First-principles data

Compound & Space group & System & Theory & Difference between the largest and the smallest expansion along the cell's axes, from 300 K to 1200 K, in dynamics under a universal potential [10⁻⁶/K] \\
\hline
LiMg$_{2}$CoFeS$_{5}$ & P1 & temperature: 1200 & PET-OMat & 26.2 \\